Calculated properties

When CH3CH(CH3)CH3 formation on Al/Rh-terminated RhAl(110) via Al(CH3CH(CH2)CH3) + H → Al + CH3CH(CH3)CH3 (all species adsorbed) is calculated with harmonic transition-state theory on r2SCAN+rVV10//rev-vdW-DF2 (remark: the same calculation in rev-vdW-DF2 missed its lab check on barriers), the log₁₀(k_1/s⁻¹), forward step, per site with θ = 1 for each adsorbed reactant, T = 200 °C is -6.1, the log₁₀(k_1/s⁻¹), forward step, per site with θ = 1 for each adsorbed reactant, T = 300 °C is -2.8, the log₁₀(k_1/s⁻¹), forward step, per site with θ = 1 for each adsorbed reactant, T = 400 °C is -0.4 and the log10 k_b (s⁻¹ per site, unit coverages) at 300 °C is 2.9.
We ran DFT-r2SCAN on the magnesium–hydrogen complex (Mg_Hf–H_i) in m-hafnium oxide (lowest-energy configuration for each charge state) (remark: not checked against measurements) and found that its relaxation volume ΔV_rel of the -1 charge state, Fermi energy at the valence band edge is 1.9 Å³, its relaxation volume in charge state -1 with the Fermi level at the conduction band minimum is 1.0 Å³, its slope of defect formation energy vs. (001) biaxial tensile strain, charge state -1, Fermi level at VBM is -26 meV/% and its formation energy change per unit tensile strain under [100] uniaxial stress, q = -1, E_F at the valence band maximum is -67 meV/%.
When the loss of NH2 from GaCl2(NH2) to give GaCl2 in the gas phase is calculated with CCSD(T)//ωB97X-D3(BJ) (remark: not checked against measurements), the D_0 is 3.78 eV.
We ran transition-state theory on HSE06-D3(BJ)//r2SCAN+rVV10 on the reaction O-H* + HfCl4 → O-HfCl3* + HCl at a full inhibitor layer of (dimethylamino)trimethylsilane (bound by SiMe3(NMe2) + H* → SiC3H9* + C2H7N; 3.9 per nm²), less one molecule per cell, on amorphous Ta2O5 with 4.7 OH/nm² (1.27 nm² supercell, gas pressure 10 Pa) (remark: not checked against measurements; one patch of a glass that a learned potential made; the slab has a lower form; with estimated vibrations) and found that its log10(r_net / s⁻¹) per site at 150 °C, competing reactions neglected is -0.7, its log10(r_net / s⁻¹) per site at 250 °C, competing reactions neglected is -0.6 and its log10(r_net / s⁻¹) per site at 350 °C, competing reactions neglected is -0.6.
We ran r2SCAN+rVV10 on single K atom on freestanding 1H-WS2 monolayer with one S vacancy in the top S layer (adsorption geometry, approach from the underside) and found that its Bader effective charge of K, positive for electron loss is 0.90 e, its Hirshfeld moment on K is 0.00 μ_B, its total magnetization is 1 μ_B and its nearest-neighbour K–S distance is 3.08 angstrom.
When the band of the bend of GeH bonded to Ge and two Si (2 modes per cell) at the reacting site after the step SbH3(g) → SbH2* + H* (at the two atoms of one dimer (bare Ge and bare Ge)) on otherwise H-covered Si(001)-2×1 (2.4 nm² cell) is calculated with r2SCAN+rVV10 (remark: the product may have lower forms), the harmonic frequency ω of the band's lowest-frequency mode is 562 cm-1 and the highest harmonic frequency in the band is 577 cm-1.
When H2_ads → 2 H_ads on Rh(111) (CH2CHCH2 precoverage = 2.0 nm⁻²) (cell cross-section 1.01 nm^2) is calculated with harmonic transition-state theory on rev-vdW-DF2 (remark: this method missed its lab check on clean surfaces' barriers), the log10 k_b (s⁻¹ per site, unit coverages) at 300 °C is 8.2 and the log₁₀ of the reaction probability per gas-surface collision at 300 °C, without blocking by the layer is 0.0.
We ran PBE0-D3(BJ)/SMD//B3LYP-D4 on the aqueous cleavage of the Si-O bond of Si(OSiH3)2(CH3)-OSiH3 (a cluster model of a low-k organosilicate) by acetic acid (plus 3 explicit H2O, etchant conc. 1 M, proceeding associatively on a path other than the lowest found) (remark: this method missed its lab check) and found that its ΔG‡(25 °C, largest rise from reactants or any earlier minimum) is 102.5 kJ/mol.
When the reaction WOCl4* + SiCl3* → WOCl3* + SiCl4* on Si-terminated tetragonal WSi2(112) is calculated with r2SCAN+rVV10//rev-vdW-DF2 (remark: the same calculation in rev-vdW-DF2 missed its lab check; a lower path, on which other bonds change too, may exist; the barrier may be far too high, as the path may not begin at the reactant's lowest pose; further bonds break past the saddle), the E_a relative to separately adsorbed reactants is 2.74 eV.
When an In atom (bonded to 6 O; 3.64 Å from the defect) at an O vacancy holding two H (charge +2; as one H on metal and a hydroxyl; the missing O was bonded to 3 In and 1 Zn; nearest metals Zn at 1.9 Å, In at 2.1 Å, In at 2.2 Å, In at 2.4 Å and In at 3.6 Å) in amorphous mixed oxide of indium, gallium and zinc in the atomic proportions 4:1:1 is calculated with DFT-r2SCAN (remark: not checked against measurements; a learned potential made the glass; without the cell's charged background, about 0.2 eV higher per unit of positive charge; with the core hole its sign may differ), the In 1s binding energy shift in the initial-state approximation, relative to the In mean in the pristine film is -0.11 eV and the initial-state In 1s core-level shift (CLS) from the same atom's binding energy in the pristine structure is 0.03 eV.
When the reaction CH3CHCH2* → CH3CHCH* + H* on Ni-terminated δ-Ni2Si(100) (axes b < a < c) is calculated with harmonic transition-state theory on rev-vdW-DF2 (remark: this method missed its lab check on barriers), the log10(k_f/s⁻¹) at 200 °C is 4.3, the log10(k_f/s⁻¹) at 300 °C is 5.8, the log10(k_f/s⁻¹) at 400 °C is 6.8, the log10 k_b (s⁻¹ per site, unit coverages) at 300 °C is 9.1 and the reactive sticking coefficient at 300 °C (log10) is -0.2.
We ran rev-vdW-DF2 on r2SCAN+rVV10 geometries on the reaction Mg-O + HF → Mg-F + H-O of one molecule with one Mg-O bond in amorphous MgSiO3 (at one 2.03 Å bond picked for a low transition state, with the attacked Mg bonded to 5 O, and the leaving O to 1 Si and 2 Mg at angles of 132° and 134° to the bond) (remark: the same calculation in r2SCAN+rVV10 missed its lab check on reaction energies; a learned potential made the glass; other bonds change too; the search is unsure in glasses with a metal; the molecule falls apart with no barrier; the attacked bond doesn't fully break) and found that its product-state energy with the free molecule plus empty glass as the zero of energy (negative = more stable) is -1.09 eV.